Q: What does DFT-r2SCAN give for monoclinic Ta3Te [C2/m]?
A: The magnetic moment is 0.0 μB per atom.

Task: estimate the r2SCAN+U+rVV10 result for monoclinic O7V2W [P21].
Answer: magnetic moment 0.2 μB per atom

Task: estimate the DFT-r2SCAN result for monoclinic O7Sr3 [C2].
Answer: magnetic moment 0.0 μB per atom

Q: What does DFT-r2SCAN give for monoclinic Cd2Fe21Mg7NO39 [Cm]?
A: The magnetic moment is 1.1 μB per atom.